Computed values

1. K₃NaTe₄ in Immm, no. 71: HSE06 theoretical Eg 0.6 eV
2. TlPbMnCl5 in C2/c: r2SCAN+U+rVV10 n(Mn 3d) per atom summed over filled states 5.2, VBM-referenced center of mass of the occupied Mn 3d partial DOS -2.64 eV, n(Cl 3p) per atom summed over filled states 5.5, VBM-referenced center of mass of the occupied Cl 3p partial DOS -1.98 eV